Computed values

crystal; case; theory; remark; result
Ru(PhEt)(chd) adsorbed on Ru(10-15) precovered with 5.9 CO per nm²; 1.69 nm² cell, PhEt: ethylbenzene, chd: 1,3-cyclohexadiene; r²SCAN+rVV10//rev-vdW-DF2; "the same calculation in rev-vdW-DF2 missed its lab check on clean surfaces; a bond is so stretched that an adsorbate may be little more than its pieces; an adsorbate's ring lies on the surface, and has nearly left its metal"; energy of adsorption (negative = exothermic) -5.45 eV
4H-silicon carbide; (S_C–Ti_Si) defect complex, in its lowest form at each charge; HSE06 hybrid DFT; not checked against measurements; "change in defect formation energy at -1.5% volumetric strain under hydrostatic deformation, charge state +2, Fermi level at the VBM 290 meV; change in defect formation energy at +1.5% volumetric strain under hydrostatic deformation, charge state +2, Fermi level at the VBM -282 meV; strain-induced shift in formation energy under -2% in-plane biaxial strain on (001), q = +2, EF = E_VBM 1161 meV; strain-induced shift in formation energy under +2% in-plane biaxial strain on (001), q = +2, EF = E_VBM -762 meV; strain-induced shift in formation energy for the lowest-energy defect orientation, uniaxial stress along [100], -1% strain, q = +2, EF = E_VBM 325 meV; strain-induced shift in formation energy for the lowest-energy defect orientation, uniaxial stress along [100], +1% strain, q = +2, EF = E_VBM -123 meV"
ZrCp(NMe2)3 adsorbed on hydroxylated monoclinic HfO2(001), with 7.6 bridging OH per nm²; coverage 0.95 per nm², intact; r²SCAN+rVV10; "not checked against measurements; at best metastable, as a reacted form is lower in r2SCAN+rVV10"; adsorption energy, defined as E(adsorbate/surface) − E(surface) − E(free adsorbate) -1.46 eV
AlI dissociation (AlI* → Al* + I*) on CoAl(110), Al/Co terminated, at a P precoverage of 5.5 per nm²; 0.91 nm² cell; rev-vdW-DF2; this method missed its lab check on clean surfaces' barriers; "activation barrier for the back reaction starting from separately adsorbed products 0.41 eV; TS energy vs. gas-phase reactant -1.80 eV"